Computed values

When thermal ALD of Rh on Rh(111) using Rh(CH2CHCH2)(CO)2 and (CH3)3CNH2 (doses: 10 Pa for 2 s then 100 Pa for 10 s, with 5 s purges) is calculated with a mean-field microkinetic model on RPBE//rev-vdW-DF2 (worse than guessing on published processes) (remark: this model missed its lab check; the model has no sink for the precursor's carbon, so any that stays limits growth; unlimited, CVD-like growth from an endless supply of gas, with solid C favoured), the net per-cycle Rh growth at 200 °C is 0.59 atoms/nm², the net per-cycle Rh growth at 300 °C is 53 atoms/nm² and the net per-cycle Rh growth at 400 °C is 350 atoms/nm².
We ran a mean-field microkinetic model on optB88-vdW//rev-vdW-DF2 (worse than guessing on published processes) on RhSi deposition by thermal ALD on (011)-oriented, silicon-terminated RhSi (isostructural with MnP, b < a < c) exposed to Rh(CH2CHCH2)(CO)2 and then Si2H6 in each cycle (doses: 10 Pa for 2 s then 100 Pa for 10 s, with 5 s purges) (remark: this model missed its lab check; growth from the precursor alone may be false; the model has no sink for the precursor's carbon, so any that stays limits growth; self-limited growth) and found that its net per-cycle Rh growth at 200 °C is 3.1 atoms/nm², its net per-cycle Si growth at 200 °C is 4.2 atoms/nm², its net per-cycle Rh growth at 300 °C is 13 atoms/nm² and its net per-cycle Si growth at 300 °C is 17 atoms/nm².